DFT results

LDA on r²SCAN+rVV10 geometries predicts that an isolated HfO2(111) slab of 5 cation planes constructed from the rhombohedral R3 phase (indexed on a 5.1 × 5.1 × 5.1 Å cell, with 2 × (O replaced by NH) on each face per 44 Å² cell, faces named by its polarization as cut) (remark: not checked against measurements; the film left that phase as it relaxed, and what it became depends on the search; sensitive to the arrangement of H) has a vacuum level difference between the polar faces (positive minus negative) of 0.00 eV.